First-principles data

## wurtzite AlN (space group P63mc), Ti on Al's site next to interstitial H, charge -1, Cs symmetry
HSE06 at r2SCAN's lattice results
d(H–Ti) at the defect: 1.730 Å